DFT results

Sb incorporated on the Si sublattice (Sb_Si) (next to 6 Ni and 3 V) in vanadium nickel silicide VNiSi [P-62m, #189] (Sb doping level: 16.7%) was studied in LDA (remark: not the ground state), where its electronic density of states near the Fermi level (within about 0.4 eV) equals 1.002 states/eV per atom, its DOS spin polarization near EF equals 15.13 %, its net magnetic moment of the simulation cell (spin only) equals 3.934 μ_B and its maximum spin magnetic moment on a single atom equals 0.688 μ_B.

A neutral Mo vacancy (V_Mo) (next to 3 C and 3 N) in TiMoCN [P3m1, #156] (cell size N_atoms = 32) was studied in PBEsol, where its electronic density of states near the Fermi level (within about 0.4 eV) equals 0.490 states/eV per atom.

intermetallic PdGa₅ [I4/mcm, #140] was studied in WC (remark: doubtful), where its electronic density of states near the Fermi level (within about 0.4 eV) equals 0.247 states/eV per atom.

Within r2SCAN, Ta incorporated on the Hf sublattice (Ta_Hf) in hafnium titanium silicide HfTi₃Si₄ [Pm, #6] (1-in-4 replacement) is found to have an electronic density of states near the Fermi level (within about 0.4 eV) of 0.343 states/eV per atom.

Within r2SCAN, the lanthanum rhodium silicide LaRhSi₃ [I4mm, #107] is found to have an electronic density of states near the Fermi level (within about 0.4 eV) of 0.316 states/eV per atom.

Au2Bi [Fd-3m] was studied in WC (remark: doubtful), where its electronic density of states near the Fermi level (within about 0.4 eV) equals 0.225 states/eV per atom.

Within revTPSS, a neutral C vacancy (V_C) (site 1 of 3) in tantalum niobium carbide Ta₃Nb₂C₅ [C2/m, #12] (cell size N_atoms = 30) is found to have an electronic density of states near the Fermi level (within about 0.4 eV) of 0.339 states/eV per atom.

A neutral La vacancy (V_La) (7-fold site) in La₂GeSi [Amm2, #38] (cell size N_atoms = 32) was studied in PBE, where its electronic density of states near the Fermi level (within about 0.4 eV) equals 0.798 states/eV per atom.

W incorporated on the Mo sublattice (W_Mo) in niobium molybdenum selenide NbMoSe₄ [P-6m2, #187] (1-in-4 replacement) was studied in GFN1-xTB (tight binding) (remark: doubtful: it relaxed to a cell whose proportions differ from the given one's by over 8%), where its electronic density of states near the Fermi level (within about 0.4 eV) equals 0.550 states/eV per atom.

N incorporated on the O sublattice (N_O) (site 2 of 3) in barium strontium ruthenium oxide BaSrRu₂O₆ [Imm2, #44] (N doping level: 8.33%) was studied in PBE, where its electronic density of states near the Fermi level (within about 0.4 eV) equals 0.483 states/eV per atom, its DOS spin polarization near EF equals -18.04 %, its net magnetic moment of the simulation cell (spin only) equals 4.521 μ_B and its maximum spin magnetic moment on a single atom equals 1.337 μ_B.

The (1 0 0) face of iridium platinum silicide IrPtSi₂ [Pmn2₁, #31] (thickness t = 5.3 Å) was studied in r2SCAN+rVV10, where its electronic density of states near the Fermi level (within about 0.4 eV) equals 0.399 states/eV per atom.

Hg substituting for Au in AuBeSb [Cmc21] (1 in 8) was studied in TPSS, where its electronic density of states near the Fermi level (within about 0.4 eV) equals 0.218 states/eV per atom.

Se incorporated on the N sublattice (Se_N) (next to 2 Nb and 4 Ti) in Ti₅NbC₃N₃ [Cm, #8] (Se doping level: 16.7%) was studied in optB88-vdW, where its electronic density of states near the Fermi level (within about 0.4 eV) equals 0.350 states/eV per atom.

A neutral Si vacancy (V_Si) (site 3 of 4) in GeSi₄C₄Sn [P3m1, #156] (cell size N_atoms = 30) was studied in LDA, where its electronic density of states near the Fermi level (within about 0.4 eV) equals 0.198 states/eV per atom.

Within PBEsol, Sc incorporated on the Al sublattice (Sc_Al) in B2 AlRu (Sc doping level: 12.5%) (remark: doubtful) is found to have an electronic density of states near the Fermi level (within about 0.4 eV) of 0.755 states/eV per atom.

A neutral Li interstitial in rock-salt ScAs [Fm-3m] (32-atom cell) was studied in PBE, where its electronic density of states near the Fermi level (within about 0.4 eV) equals 0.170 states/eV per atom.

Within r2SCAN, Ti incorporated on the Zr sublattice (Ti_Zr) in zirconium monotelluride [P-6m2, #187] (Ti doping level: 25%) is found to have an electronic density of states near the Fermi level (within about 0.4 eV) of 0.310 states/eV per atom.

Within PBE, the palladium ruthenium platinum silicide Pd₃Ru₂PtSi₃ [Amm2, #38] is found to have an electronic density of states near the Fermi level (within about 0.4 eV) of 0.594 states/eV per atom.

Within WC, Ta substituting for Nb in NbWTe4 [P-6m2] (25% Ta) (remark: doubtful: the cells may differ in a second way, such as a distortion that only some of them made, so their differences needn't come from the stated change) is found to have an electronic density of states near the Fermi level (within about 0.4 eV) of 0.449 states/eV per atom.

Within LDA, CaLaIn2 [I4/mmm] is found to have an electronic density of states near the Fermi level (within about 0.4 eV) of 0.652 states/eV per atom.

the lead zirconium tantalum oxide Pb₂ZrTaO₆ [P4/mmm, #123] was studied in SCAN, where its electronic density of states near the Fermi level (within about 0.4 eV) equals 0.385 states/eV per atom.

Within PBE, Hf₅CN₄ [R-3m, #166] is found to have an electronic density of states near the Fermi level (within about 0.4 eV) of 0.255 states/eV per atom.

Within PBE, the tungsten hafnium oxide WHfO₄ [Cmmm, #65] (remark: doubtful) is found to have an electronic density of states near the Fermi level (within about 0.4 eV) of 0.626 states/eV per atom.

Within PBEsol, the titanium niobium silicide Ti₇Nb₃Si₆ [P-62m, #189] is found to have an electronic density of states near the Fermi level (within about 0.4 eV) of 0.846 states/eV per atom.

A neutral In vacancy (V_In) (site 3 of 3) in indium gallium telluride InGaTe₂ [Pm, #6] (cell size N_atoms = 24) was studied in r2SCAN, where its electronic density of states near the Fermi level (within about 0.4 eV) equals 0.337 states/eV per atom.

Within r2SCAN+rVV10, Mn2P2As3Cl3 [P31m] is found to have an electronic density of states near the Fermi level (within about 0.4 eV) of 0.141 states/eV per atom, a DOS spin polarization near EF of 27.10 % and a maximum spin magnetic moment on a single atom of 4.220 μ_B.

Within WC, Cd4Se3S [Pm-3m] (remark: doubtful) is found to have an electronic density of states near the Fermi level (within about 0.4 eV) of 0.163 states/eV per atom.

A neutral Sc vacancy (V_Sc) in rock-salt scandium phosphide (cell size N_atoms = 32) was studied in r2SCAN, where its electronic density of states near the Fermi level (within about 0.4 eV) equals 0.221 states/eV per atom.

A neutral Hf vacancy (V_Hf) (3-fold site) in hafnium zirconium nitride Hf₂Zr₂N₃ [R3m, #160] (biaxial ε∥ = -0.8%, (0001) plane in the ordered lattice's basis, cell size 28 atoms) was studied in r2SCAN (remark: doubtful), where its electronic density of states near the Fermi level (within about 0.4 eV) equals 0.407 states/eV per atom.

Within WC, Ga substituting for Si in Zr2SiGe [Pmn21] (25% Ga) is found to have an electronic density of states near the Fermi level (within about 0.4 eV) of 0.338 states/eV per atom.

Within PBE, Ru substituting for Fe in ScFeGe [P31m] (1 in 9) is found to have an electronic density of states near the Fermi level (within about 0.4 eV) of 0.868 states/eV per atom, a DOS spin polarization near EF of -39.95 %, a net magnetic moment of the simulation cell (spin only) of 14.72 μ_B and a maximum spin magnetic moment on a single atom of 2.142 μ_B.

Within LDA, Co3NiSi8 [Pm-3m] is found to have an electronic density of states near the Fermi level (within about 0.4 eV) of 0.282 states/eV per atom.